Calculated properties

With r2SCAN+U, we obtain for Pb<sub>4</sub>VSb<sub>3</sub>O<sub>13</sub> (Cm, monoclinic) an energy above the convex hull of 0.0 meV/atom, a theoretical density of 8.31 g/cm3 and a formation enthalpy with spin-orbit coupling of -1.661 eV/atom.